Computed values

rigid-ion Morse (force field) run on tetragonal Ba₂TiSnO₆ (P4/mmm, tetragonal), +0.5% biaxial strain in the (001) plane finished: energy difference ΔE with respect to the unstrained lattice = 0.521 meV/atom, mean biaxial stress (tension positive) = 1.237 GPa
CHGNet 0.3.0 (machine-learned potential) run on monoclinic IrPt₃Si₄ (Pm, monoclinic), +4.5% shear strain between [001] and [010] finished: energy difference ΔE with respect to the unstrained lattice = -3.565 meV/atom, shear stress = 0.381 GPa